Computed values

## α-quartz GeO2, +2.25% shear strain between [1-100] and [11-20]
HSE06 results
theoretical smallest direct gap: 5.493 eV
experimental value: unstrained GeO2 (hexagonal, quartz type, P3121): band gap = 6.6 eV

## Be4SO3 (Amm2)
HISS results
theoretical smallest direct gap: 4.933 eV

## PbZnSSe (No. 186), at 2 GPa
HSE06 results
theoretical smallest direct gap: 2.205 eV

## CsNbO3 (No. 160)
HSE06 results
theoretical smallest direct gap: 5.049 eV

## Na3Ca3P2Sb (No. 189)
HSE06 results
theoretical smallest direct gap: 1.325 eV
hole mass (harmonic mean over directions): 0.406 m_e

## K3Ta2NbO9 (No. 65)
r²SCANh results
theoretical smallest direct gap: 3.381 eV

## Cd4HgZnSe6 (No. 156)
HSE06 results
theoretical smallest direct gap: 1.055 eV

## Na2CaHfTe4 (P2/m), -1.6% biaxial strain in the (001) plane
HSE06 results
theoretical smallest direct gap: 0.746 eV
energy relative to the unstrained cell: 3.460 meV/atom
mean in-plane stress, positive in tension: -1.154 GPa

## Be4Mg3Se2Te5 (No. 160)
revPBE0 results
theoretical smallest direct gap: 3.196 eV

## GaBrI2 (No. 2)
r²SCAN+D4 results
theoretical smallest direct gap: 2.685 eV

## ordered AuGa0.5Al0.5O2 (No. 51)
BLYP+D3 results
theoretical smallest direct gap: 0.240 eV

## Rb2AuI (No. 166)
DD-RSH-CAM results
theoretical smallest direct gap: 4.429 eV